At the GGA-PBE level, HZO [P$\bar{4}$m2, tetragonal] (+2% axial strain in the [100] direction) shows an electron effective mass of 0.86 electron masses.
At the GGA-PBEsol level, InRbS$_2$ [I4/mcm, tetragonal] shows an electron effective mass of 0.27 electron masses.
According to revTPSS, S$_7$SeSn$_4$ [R3m, rhombohedral] has an electron effective mass of 0.43 electron masses.
At the GGA-PBEsol level, Mg$_5$Se$_6$Zn [Cmmm, orthorhombic] (remark: doubtful) shows an electron effective mass of 0.20 electron masses.
At the rev-vdW-DF2 level, BiFeO3 [P4mm] shows an electron effective mass of 1.72 electron masses.
At the GGA-PBE level, Cd$_4$Pb$_2$S$_5$Te [P3m1, trigonal] shows an electron effective mass of 0.26 electron masses.
According to r²SCAN, AgORb [I4/mmm, tetragonal] (biaxially strained by -1% in the (100) plane) has an electron effective mass of 0.56 electron masses.
At the GGA-PBEsol level, ScBN2 [P3m1] (remark: doubtful) shows an electron effective mass of 0.94 electron masses.
According to r²SCAN, sodium niobium oxide [R3m, rhombohedral] (remark: doubtful) has an electron effective mass of 0.78 electron masses.
At the optB88-vdW level, In3Al5Sb8 [Cm] shows an electron effective mass of 0.05 electron masses.
According to r²SCAN, O$_4$Sb$_4$SeTe [C2/m, monoclinic] has an electron effective mass of 0.18 electron masses.
At the rev-vdW-DF2 level, GeSe$_4$Sn$_3$ [Pm, monoclinic] (+1% (001) biaxial strain, out-of-plane dimension fixed) shows an electron effective mass of 0.22 electron masses.